Formula  Symmetry  System  Functional  Density of electronic states g(E) within roughly 0.4 eV on either side of the Fermi level [states/eV per atom]
Ta5TiC5Si  No. 8  neutral hydrogen at an interstitial site (H_i), cell size N_atoms = 36  r²SCAN+SOC  0.311